Calculations on Ca substituting for Ba in BaSrBi6 (space group P4/mmm) (1 in 4) with PBE (remark: doubtful: it includes the strain energy of another functional's geometry) yield a substitutional energy of 0.5 eV.

Calculations on an Y_{Zr} center in C15 Mo2Zr (space group Fd-3m) (1 of 8 replaced) with WC (remark: doubtful: it includes the strain energy of another functional's geometry) yield a substitutional energy of 0.8 eV.

With PBEsol, we obtain for a Pb_{Sb} center in cuprostibite (dicopper antimonide) (1 of 8 replaced) a substitutional energy of 0.5 eV.

With r2SCAN, we obtain for a Sn_{Ga} center in luzonite-type Ga3InAs4 (1 of 12 replaced) (remark: doubtful) a substitutional energy of 1.5 eV.